Computed values

r2SCAN+rVV10 gives a substitutional Ni impurity at the Zn site in ilmenite-type ZnGeO3 (1 of 8 replaced) a total spin magnetic moment of the cell of 2 μB and a highest spin magnetic moment among all atomic sites of 1.690 μB.

r²SCAN predicts that a neutral P vacancy (site 5 of 7) in In6AlP7 (space group R3m) (42-atom cell) (remark: doubtful: the moment doesn't fit the electron count, so bands are partly filled on this k-mesh) has a total spin magnetic moment of the cell of 0.875 μB and a highest spin magnetic moment among all atomic sites of 0.157 μB.

LDA predicts that a neutral Pb vacancy (site 2 of 3) in Pb5SnSe6 (space group P-3m1) (36 atoms per supercell) (remark: doubtful: the moment doesn't fit the electron count, so bands are partly filled on this k-mesh) has a total spin magnetic moment of the cell of 0.671 μB and a highest spin magnetic moment among all atomic sites of 0.025 μB.

HSEsol gives As substituting for Te in Ra2TeF2 (space group I4/mmm) (1 in 5) a total spin magnetic moment of the cell of 1 μB and a highest spin magnetic moment among all atomic sites of 0.689 μB.

r²SCAN gives a substitutional Y impurity at the Nb site in B-Nb2O5 (1 of 8 replaced) a total spin magnetic moment of the cell of 2 μB and a highest spin magnetic moment among all atomic sites of 0.665 μB.

r2SCAN+D3(BJ) predicts that a substitutional Ta impurity at the Ca site in K2NiF4-type Ca2SiO4 (1 of 10 replaced) has a total spin magnetic moment of the cell of 3 μB and a highest spin magnetic moment among all atomic sites of 1.423 μB.

r²SCAN predicts that Pb substituting for Bi in SrBi2Al2O7 (space group R32) (1 in 8) has a total spin magnetic moment of the cell of 1 μB and a highest spin magnetic moment among all atomic sites of 0.177 μB.

TM gives a substitutional Rh impurity at the S site (site 1 of 3) in V5S8 (space group C2/m) (1 of 16 replaced) (remark: doubtful) a total spin magnetic moment of the cell of 14.91 μB and a highest spin magnetic moment among all atomic sites of 1.885 μB.

r²SCAN predicts that a neutral Cr interstitial in CrVP2O8F2 (space group P-1) (28 atoms per supercell) has a total spin magnetic moment of the cell of 12 μB and a highest spin magnetic moment among all atomic sites of 2.904 μB.

PBEsol predicts that Te substituting for Br in Li2ClBr (space group P-4m2) (1 in 8) has a total spin magnetic moment of the cell of 1 μB and a highest spin magnetic moment among all atomic sites of 0.334 μB.

HISS predicts that a neutral Cu interstitial in CuZnCr4S8 (space group I-4m2) (28-atom cell) has a total spin magnetic moment of the cell of 23.03 μB and a highest spin magnetic moment among all atomic sites of 2.976 μB.

r²SCAN predicts that a neutral As vacancy (site 1 of 2) in Ga6PAs5 (space group P31m) (36 atoms per supercell) (remark: doubtful) has a total spin magnetic moment of the cell of 0.250 μB and a highest spin magnetic moment among all atomic sites of 0.033 μB.

PBEsol gives a neutral Sn vacancy (site 1 of 2) in Sn4PtS10 (space group P-3m1) (45 atoms per supercell) (remark: doubtful) a total spin magnetic moment of the cell of 0.000 μB and a highest spin magnetic moment among all atomic sites of 0.000 μB.

r2SCAN+rVV10 gives a substitutional Pt impurity at the Ir site in Cs3IrO4 (space group I4/mmm) (1 of 4 replaced) a total spin magnetic moment of the cell of 9 μB and a highest spin magnetic moment among all atomic sites of 0.972 μB.

PBEsol gives a neutral I vacancy (next to 1 Mn) in Cs3MnI5 (space group I4/mcm) (36 atoms per supercell) a total spin magnetic moment of the cell of 19 μB and a highest spin magnetic moment among all atomic sites of 4.267 μB.

r²SCAN gives neutral Zn on the W site (site 1 of 3) in MgZn3W4O16 (space group P2) (24 atoms per supercell) a total spin magnetic moment of the cell of 4 μB and a highest spin magnetic moment among all atomic sites of 0.931 μB.